Computed values

Q: What does r2SCAN give for Si on La's site next to Zr on La's site in hexagonal La2O3 (P-3m1) (charge +2, C1 but nearly Cs symmetry, local vibrational mode: the 4th highest of 4 found about its light atoms) (remark: its lab check passed, but had no case like this)?
A: The harmonic vibrational wavenumber is 776 cm⁻¹ and the harmonic frequency with the defect's ²⁸Si replaced by ³⁰Si is 769 cm⁻¹.